DFT results

When a surface Mo atom (bonded to H and 10 Mo, and to Si of the adsorbate; level with the adsorbate-free surface's top heavy atom) beside the adsorbed product of the step SiH2Cl* → SiH2* + Cl* (earlier: SiH2Cl2 dissociates at its bond to Cl) on clean Mo(110) (adsorbed at an areal density of 0.89/nm²) is calculated with RPBE ΔSCF on r2SCAN+rVV10 geometries (remark: its lab check passed, but had no case like this; the product may have lower forms), the E_B(Mo 3d5/2) (E_F = 0, calibrated to one experimental line) is 227.63 eV and the Mo 3d5/2 CLS relative to the substrate component is -0.27 eV.